Calculated properties

crystal, symmetry, case, theory, remark, result
amorphous indium-zinc oxide (1:5 In:Zn), -, "O atom (neighbours Zn at 1.91 Å (which has 3 O), Zn at 2.01 Å (3 O), In at 2.18 Å (5 O), In at 2.26 Å (5 O); 2.08 Å from the defect) at an O vacancy holding one H (charge -1; as H on metal; the missing O was bonded to 1 In and 3 Zn; nearest metals Zn at 1.8 Å, Zn at 2.2 Å, In at 2.3 Å, Zn at 2.5 Å and Zn at 3.1 Å)", r2SCAN, "not checked against measurements; a learned potential made the glass; it may ionize in a larger cell; metals trap two of the electrons, and in HSE06 such forms are almost never as stable as charge +1; without the cell's charged background, about 0.2 eV higher per unit of positive charge; with the core hole its sign may differ", "initial-state O 1s core-level shift (CLS) from the mean O binding energy in the defect-free film 0.01 eV; ΔEB(O 1s, initial state) with respect to the same site in the defect-free cell 0.27 eV"
amorphous Ga-Zn oxide (Ga:Zn = 5:1), -, "O atom (bonded to 3 Ga at 1.82 to 1.95 Å) (the lower in coupling of 2 such), defect-free, quenched sample 1", r2SCAN, such values missed their lab check; a learned potential made the glass, ¹⁷O quadrupole coupling C_Q (eQV_zz/h) 5.59 MHz; ηQ 0.26
sinoite (Si2N2O), -, "point defect V_N, charge -2, spin 1/2, about C1 symmetry, nucleus: O with 2 Si at 1.61 to 1.68 Å, 3.44 Å from the atom with the most spin", HSE06, -, p-orbital spin population in the atom's PAW sphere 0.010 electrons
amorphous HfO2 surface with 6.7 OH groups per nm², -, "band of the O-H stretch of OH bonded to two Hf (the 2nd highest in wavenumber of 3 such; 2 modes per cell), supercell cross-section 1.2 nm²", PBEsol, "not checked against measurements; one small patch, and a learned potential made the glass", per-cell infrared absorption intensity for light polarized normal to the surface 65 km/mol
wurtzite-type CoO(0001) surface with a bridging OH coverage of 5.7 nm⁻² (model of the native oxide of Co), -, "reaction O-H* + MoOF4 → O-MoF4(OH)*, simulation cell cross-section 1.40 nm²", HSE06-D3(BJ)//r2SCAN+rVV10, not checked against measurements; its electronic state is in doubt; other bonds change too, "annealed-surface reaction energy, separated reactants to adsorbed products -1.43 eV"
"thermal ALD of Ni2Si on Ni-terminated δ-Ni2Si(100) (axes b < a < c) from NiCp2, then SiCl4, then H2", -, "doses: 10 Pa for 2 s then 100 Pa for 10 s then 100 Pa for 10 s, with 5 s purges", a mean-field microkinetic model on rev-vdW-DF2 (worse than guessing on published processes), "this model missed its lab check; the model has no sink for the precursor's carbon, so any that stays limits growth; self-limited growth", net Ni growth per cycle at 200 °C 1.1 atoms/nm²; net Si growth per cycle at 200 °C 0.57 atoms/nm²
Si, -, "point defect Y_i, charge +1, spin 1, about C3v symmetry, nucleus: Si with 4 Si at 2.34 to 2.54 Å and 1 Y at 2.82 Å, 2.82 Å from the atom with the most spin, mean of 3 alike", HSE06, the ground state is unsure; the isotropic part lacks core polarization, ²⁹Si HFC Axx (principal value of smallest magnitude) -1.87 MHz; middle principal silicon-29 HFC value by magnitude 3.55 MHz; ²⁹Si principal hyperfine coupling constant of largest magnitude 4.53 MHz
O_i in amorphous InGaZnO4, -, "charge -1, with O bonded to Zn at 1.94 Å, Zn at 1.97 Å, Zn at 2.04 Å, Zn at 2.05 Å", r2SCAN, a learned potential made the glass, Bader charge of that O -1.16 e
beta-Si3N4, -, "point defect Pt_i, charge +1, spin 1/2, about Ci symmetry, nucleus: Si with 4 N at 1.71 to 1.77 Å, 2.82 Å from the atom with the most spin, mean of 2 alike", HSE06, the isotropic part lacks core polarization, ²⁹Si HFC Axx (principal value of smallest magnitude) 0.19 MHz; middle principal silicon-29 HFC value by magnitude 1.73 MHz; ²⁹Si principal hyperfine coupling constant of largest magnitude 1.97 MHz
wurtzite-type Zn0.67Mg0.33O containing Al at 4.17% of cation sites and charge-balancing cation vacancies at 2.08% of cation sites, -, "σ = 0, monodomain, single SQS configuration, Zn29Mg16Al2O48", PBEsol, not checked against measurements, elastic stiffness constant C11 190 GPa; elastic stiffness constant C12 109 GPa; elastic stiffness constant C13 95 GPa; elastic stiffness constant C33 176 GPa; elastic stiffness constant C44 40 GPa
gaseous Ta(O)Me, -, name: methyloxotantalum, B2GP-PLYP-D3(BJ)//ωB97X-D3(BJ), not checked against measurements; lacks the spin-orbit correction, VDE (anion) 1.21 eV
the reaction TaCp(CO)2* → Ta(CO)2* + (Cp)* on Al-terminated Al3Ta(110), -, -, rev-vdW-DF2, this method missed its lab check; a much lower path may exist; DFT didn't follow the whole path, activation energy from the adsorbed reactant 1.89 eV
process TiCl3(NH2)(g) + e⁻ → TiCl2(NH2)(g) + Cl⁺(g) + 2e⁻, -, -, r2SCAN-D4//ωB97X-D3(BJ), not checked against measurements, "Eth (thermochemical, 0 K) 17.30 eV"
gaseous FeMe2⁺, -, "quartet, cation of: dimethyliron", ωB97X-D3(BJ), -, Hirshfeld charge of the iron atom 0.71 e; Hirshfeld charge on each CH3 ligand 0.15 e; spin population (Hirshfeld) of the iron atom 3.12; Hirshfeld spin population on each methyl ligand -0.06
dissociation step *HCOOH → *HCO + *OH on F/Mo(110) with 7.1 F atoms per nm² already on the surface, -, cell cross-section 1.12 nm^2, optB88-vdW//rev-vdW-DF2, "the same calculation in rev-vdW-DF2 missed its lab check on clean surfaces' barriers; the barrier may be too high, as the path starts above the reactants' lowest state; the layer rearranges into a higher form than its reference, and a lower one may exist; any barrier to entering the layer is left out", "Ea,app (from the gas-phase reactant) -0.89 eV"
"Al2Me6 adsorbed on hydroxylated α-Al2O3(0001), with 15.3 bridging OH per nm²", -, "coverage 0.73 per nm², intact", r2SCAN+rVV10, "partly dissociated, with a bond stretched by over 18%", Bader net charge on the adsorbed molecule or its fragments 0.06 e; adsorption-induced vacuum level shift 1.07 eV
the reaction SiFI3* → SiI3* + F* on Si-terminated PtSi(011) (axes b < a < c), -, -, optB88-vdW//rev-vdW-DF2, "the same calculation in rev-vdW-DF2 missed its lab check; a pose with a barely broken bond is lower; the path may rise further; only an estimate, as no saddle converged; further bonds break past the saddle", activation energy from the adsorbed reactant 0.18 eV
O1 Zn1, -, "Cu_Zn-V_O, charge +2, spin 1/2, about Cs symmetry, nucleus: Zn with 4 O at 1.94 to 2.02 Å, 2.89 Å from the atom with the most spin, mean of 2 alike", HSE06, the isotropic part lacks core polarization, ⁶⁷Zn isotropic hyperfine interaction A_iso -1.30 MHz; axial hyperfine parameter b(⁶⁷Zn) (where A∥ = a + 2b) -0.17 MHz
reaction SiCH3* + H* → CH4* + Si* on Si-terminated C54-TiSi2(111), -, -, RPBE//rev-vdW-DF2, -, reaction barrier referenced to the separately adsorbed reactants 2.19 eV
reactant complex of the gas-phase ligand exchange RhCp(CO)2 + AlH3 → RhH(CO)2 + AlH2Cp, -, 2S+1 = 1, ωB97X-D3(BJ), -, entropy relative to the separated reactants at 298 K and 1 bar -159.4 J/(mol K); Rh–Al bond length (additional bond between the reactants) 2.66 Å; Mayer bond index of the additional Rh–Al bond joining the two reactants 0.33; sum of Hirshfeld atomic charges Σq over the fragment from reactant 1 0.39 e
"Ru (0001), bare", -, "methoxytrimethylsilane adsorbed, simulation cell cross-section 1.01 nm²", RPBE//r2SCAN+rVV10, not checked against measurements, molecular ΔE_ads (negative for binding) 0.65 eV
Ru1 Ti1, "Pm-3m, No. 221", 1/2[1-11](110) slip, LDA on r2SCAN geometries, not checked against measurements, "unstable stacking fault energy γ_usf with relaxation only normal to the slip plane 1849 mJ/m²; generalised stacking fault energy at complete slip, with relaxation restricted to the normal direction 1316 mJ/m²"
the gas-phase ligand exchange IrF6 + SiCl4 → IrClF5 + SiCl3F, -, -, r2SCAN-D4//ωB97X-D3(BJ), not checked against measurements; strong spin-orbit coupling is left out, "transition-state enthalpy at 298 K (relative to the separated reactants, quartet path, step 2 of 2) 131.3 kJ/mol"
amorphous InGaZnO_x (In/Ga/Zn molar ratio 1/1/4), -, "O atom (bonded to 2 Ga and 2 Zn; to 2 Ga and 1 Zn without the defect; 2.80 Å from the defect) at an O vacancy holding one H (charge -1; as H on metal; the missing O was bonded to 1 In, 1 Ga and 2 Zn; nearest metals Zn at 1.6 Å, In at 1.6 Å, Zn at 2.1 Å, Zn at 2.4 Å and Ga at 2.9 Å)", r2SCAN, "not checked against measurements; a learned potential made the glass; it may ionize in a larger cell; metals trap two of the electrons, and in HSE06 such forms are almost never as stable as charge +1; without the cell's charged background, about 0.2 eV higher per unit of positive charge; with the core hole its sign may differ", "initial-state O 1s core-level shift (CLS) from the mean O binding energy in the defect-free film -0.03 eV; ΔEB(O 1s, initial state) with respect to the same site in the defect-free cell -0.13 eV"
formation of AsH3 and InFCl2(H2O) from HF and InCl2(AsH2)(H2O) in aqueous solution, -, "undissociated species, c = 1 mol/L, pure H2O as implicit solvent only", r2SCAN-D4/SMD//B3LYP-D4, checked against only a few measurements; the continuum hydrates HF too weakly, Gibbs free energy of reaction at 25 °C 14.5 kJ/mol
F_O defect in a-In-Zn-O (In/Zn = 1/3), -, site average, HISS, "a learned potential made the glass; not checked against measurements; some sites trap no further electrons; some of its traps are shallow in r2SCAN, and may ionise in a larger cell", (+/−) CTL below the CBM -0.97 eV
F⁻ formation from gas-phase ZrF2(OH)2⁻ by neutral loss of ZrF(OH)2, -, -, ωB97M-V//ωB97X-D3(BJ), not checked against measurements; the ion is at best metastable; a dipole-bound anion wouldn't show in this basis, energy of dissociation at 0 K 3.24 eV
the aqueous equilibrium [Ni(H2O)6]²⁺ + SO4²⁻ ⇌ [Ni(SO4)(H2O)5] + H2O, -, "ligand, in any protonation state: sulfate", PBE0-D3(BJ)/SMD//B3LYP-D4 with 12 explicit outer waters, the same calculation in ωB97M-V/SMD missed its lab check; the method's mean absolute error on like measurements is 2.2 log units, base-10 logarithm of the binding constant K at 25 °C 5.2
the gas-phase dissociative ionization e⁻ + GaCl(NH2)2 → GaCl(NH2)⁺ + NH2 + 2 e⁻, -, -, CCSD(T)//ωB97X-D3(BJ), not checked against measurements, "Eth (thermochemical, 0 K) 11.30 eV"
NH2NH* → NH2N* + H* on Ir(211), -, -, r2SCAN+rVV10//rev-vdW-DF2, the same calculation in rev-vdW-DF2 missed its lab check, activation energy from the adsorbed reactant 1.17 eV
S in the symmetric tilt Σ3(112)/[1-10] GB of fcc Cu, -, "on the Cu site under the strongest compression, 1 solute/0.63 nm²", r2SCAN, this method missed its lab check, segregation energy from substitutional solution in bulk copper (negative when the solute is bound) -0.29 eV
Si40C44H60 model of a-SiC:H at 42 at% H, -, one H2 molecule, r2SCAN on r2SCAN+rVV10 geometries, not checked against measurements; the glass is a bond-switching model, "ΔE_sol (free gas → lowest-energy site, negative if exothermic, median over 5 cells) 0.00 eV"